Calculations on the (010) surface of AgHgPS4 (space group Pc) (ending in S over HgS) with r2SCAN yield an E_surf of 0.16 J m-2.